First-principles data

* dhcp aluminium, (10-11) face, 7.8 Å slab: LDA (remark: doubtful: it includes the strain energy of another functional's geometry) surface energy 1.0 J/m^2 [lab value: Al (Fm-3m): mean surface energy 1.08 J/m² (solid at melting point)]
* AgCuSn, (001) film, about 13 Å thick, with In for the outermost Sn: PBEsol (remark: doubtful) electron work function 4.1 eV
* ω-titanium, (0001) face, 9.3 Å slab: PBE electron work function 3.3 eV [lab value: Ti (hcp, P63/mmc): work function 4.45 eV ((0001) face)]
* 3C-carborundum, substitutional Sb impurity at the Si site, substituted fraction x = 1/16: PBEsol unit-cell edge length a 4.392 Å, average of the 4 shortest interatomic distances from the doping site 2.077 Å, change in average atomic volume 2.613 %
* W3S5Se in Cm: PBE+D3(BJ) formation energy -0.9 eV/atom
* Cd4ZnS3Se2 in Imm2: Stillinger-Weber (force field) volume 25 Å³ per atom
* 4H-stannic sulfide, 2D form, 3-layer stack: PBE+D3(BJ) energy of cleavage 0.3 J/m^2
* Al2NiCo in Pmma, orthorhombic, (100) face, 6.1 Å slab: PBEsol surface energy 2.0 J/m^2